First-principles data

Crystal, System, Theory, Average Born effective charge of Sc [e], Average Born effective charge of Zr [e], Average Born effective charge of O [e]
"Pca2₁ ZrO₂ with 6.25% Sc on cation sites, compensated by vacancies on 1.56% of O sites", "(001) layer biaxially strained by -1%, one Zr₃₀Sc₂O₆₃ quasirandom cell, no configurational averaging", r2SCAN+rVV10, 3.95, 5.35, -2.67